DFT results

amorphous InGaZnO4 (a-InGaZnO4), O atom (bonded to 2 In and 1 Ga; 3.58 Å from the defect) at an O vacancy holding one H (charge -1; as H on metal; the missing O was bonded to 2 Ga and 1 Zn; nearest metals In at 2.0 Å, In at 2.1 Å, In at 2.4 Å, Ga at 2.8 Å and Ga at 3.5 Å) by LAK on r²SCAN geometries (remark: such values missed their lab check; a learned potential made the glass; it may ionize in a larger cell; metals trap two of the electrons, and in HSE06 such forms are almost never as stable as charge +1) -> C_Q (e²qQ/h) of ¹⁷O 3.99 MHz